[DFT-PBE] jervisite (NaScSi₂O₆): net magnetic moment = 0.00 μB/atom